First-principles data

Within DFT-HSE06, AuPbAs (P3m1, no. 156) (using the AuSbAs cell parameters) is found to have a lowest optical-branch frequency at the BZ center (negative for an imaginary mode) of 82.64 1/cm.
Within DFT-PBEsol, Pb<sub>5</sub>SnS<sub>5</sub>Se (P3m1, no. 156) is found to have a lowest optical-branch frequency at the BZ center (negative for an imaginary mode) of 29.75 1/cm.
Within DFT-r2SCAN, Sr2ZnCd3Ga2Si2 (C2) is found to have a lowest optical-branch frequency at the BZ center (negative for an imaginary mode) of 69.76 1/cm.
CsK<sub>2</sub>I<sub>3</sub> (P-3m1, no. 164) was studied in N12, where its lowest optical-branch frequency at the BZ center (negative for an imaginary mode) equals 37.13 1/cm.
Ga5Al3TeSe7 (P3m1) (-1.5% biaxial strain in the (0001) plane) was studied in HSE06+D3(BJ), where its lowest optical-branch frequency at the BZ center (negative for an imaginary mode) equals 14.91 1/cm.
Within HSE06+D3, C<sub>3</sub>FN (P2<sub>1</sub>/m, no. 11) is found to have a lowest optical-branch frequency at the BZ center (negative for an imaginary mode) of 44.12 1/cm.
Within DFT-r2SCAN, KNa<sub>2</sub>Au<sub>3</sub>P<sub>2</sub> (R-3m, no. 166) (under +4.5% shear between [1-100] and [0001]) is found to have a lowest optical-branch frequency at the BZ center (negative for an imaginary mode) of 27.82 1/cm.
Within DFT-PBEsol, Mn3FeAl4 (P4/mmm) (+3% biaxial strain in the (110) plane) is found to have a lowest optical-branch frequency at the BZ center (negative for an imaginary mode) of 110.8 1/cm.
SrSb<sub>2</sub>SnO<sub>6</sub> (R3, no. 146) (under 4 GPa) was studied in DFT-r2SCAN, where its lowest optical-branch frequency at the BZ center (negative for an imaginary mode) equals 93.93 1/cm, its ε<sub>∞</sub> (isotropic average) equals 4.718, its static refractive index n(0) averaged over directions equals 2.172 and its linear birefringence (e-ray index minus o-ray index) equals -0.129.
Within B3LYP+SOC, ordered Hg<sub>0.25</sub>Zn<sub>0.75</sub>S (P-43m, no. 215) is found to have a lowest optical-branch frequency at the BZ center (negative for an imaginary mode) of 53.72 1/cm.
Experimentally, unstrained MgSe (phase not stated) has a refractive index of 2.42 (at 589 nm). Experimentally, unstrained MgSe (rock-salt, Fm-3m) has an electronic permittivity of 5.95. wurtzite magnesium selenide (under biaxial strain of -1% in the (0001) plane) was studied in r²SCAN+D3(BJ)-ATM, where its lowest optical-branch frequency at the BZ center (negative for an imaginary mode) equals 57.04 1/cm, its ε<sub>∞</sub> (isotropic average) equals 4.244, its static refractive index n(0) averaged over directions equals 2.060 and its linear birefringence (e-ray index minus o-ray index) equals 0.024.
Within DFT-PBEsol, InGa<sub>2</sub>AlAs<sub>4</sub> (Amm2, no. 38) is found to have a lowest optical-branch frequency at the BZ center (negative for an imaginary mode) of 43.99 1/cm.